Simulation summary

ωB97M-V//ωB97X-D3(BJ) run on gaseous Mn(C2H4)(CO)2, name: dicarbonyl(ethylene)manganese (remark: not checked against measurements; spin-contaminated) finished: adiabatic EA = 1.13 eV
r2SCAN+rVV10 run on hydroxyl-covered monoclinic HfO2(001) with 7.6 bridged OH groups per nm², band of the antisymmetric Hf-O stretch of OH bonded to two Hf (mixed with the symmetric Hf-O stretch of OH bonded to two Hf; Hf-O stretch of OH bonded to two Hf; 2 modes per cell) at the reacting site after the step O-H* + O-HfCl3* → (O)2HfCl2* + HCl (earlier: HfCl4 binds at O-H and loses Cl as HCl; one surface proton had also moved), 1.1 nm² cell (remark: such values missed their lab check in r2SCAN+rVV10; the product may have lower forms; less sure, as it couples to atoms that were held) finished: ν̃_harm of the band's lowest-wavenumber component = 515 cm⁻¹, highest harmonic frequency in the band = 525 cm⁻¹